Calculated properties

We ran HSE06@PBE on the (001) surface plane of stishovite (SiO<sub>2</sub>) (6.7-Å-thick slab) and found that its ionization energy is 8.3 eV. In experiments on SiO2 (amorphous), the ionisation energy is 9.4 eV.
When the (11-20) RbCsH<sub>2</sub> surface (R-3m, No. 166) (8.8-Å-thick slab) is calculated with HSE06@PBE, the theoretical minimum direct band gap is 2.993 eV.
We ran GLLB-SC on otavite (CdCO<sub>3</sub>) and found that its theoretical band-gap energy is 5.3 eV.
When a neutral N vacancy (VN) (site 2 of 2) in delta3-MoN (Mo-rich limit, 32-atom supercell) is calculated with DFT (PBEsol), the formation energy E<sub>f</sub> is 0.8 eV.
We ran hybrid DFT (HSE06) on a sheet of BN (P-6m2) (3 layers) and found that its E<sub>vac</sub> − E<sub>CBM</sub> is 0.8 eV. Experiment gives BN (cubic, F-43m) an electron affinity of -0.3 eV.
When AgSnTeSe (R3m) is calculated with DFT (PBE), the ΔH<sub>f</sub> is -0.2 eV per atom.
When Si<sub>5</sub>C (I-4m2, No. 119) is calculated with DFT (r2SCAN), the theoretical band-gap energy is 0.0 eV.
We ran DFT (PBEsol) on CeRh2P2 (P4/nmm) and found that its ΔH<sub>f</sub> is -1.2 eV per atom.